Simulation summary

| Formula | Space group | Case | Theory | Result |
|---|---|---|---|---|
| orthorhombic ZnHg3S2TeSe | No. 44 | - | Stillinger-Weber (force field) | θ_D^el 193.2 K |
| In2Ga3Al3N8 | R3m | - | DFT (PBEsol) | C13 88.71 GPa; C33 511.4 GPa; C44 129.8 GPa; ν_H 0.236 |
| cubic NbMnCoGa | No. 216 | - | DFT (PBEsol) | lowest Γ-point phonon frequency excluding acoustic modes (imaginary reported as negative) 207.0 cm⁻¹ |
| rhombohedral ScTl2InBr6 | No. 146 | sulfur substituting for bromine (site 2 of 2), substituted fraction x = 1/18 | BEEF-vdW | cell spin magnetic moment 1 μ_B; largest single-site spin moment (m_max) 0.301 μ_B |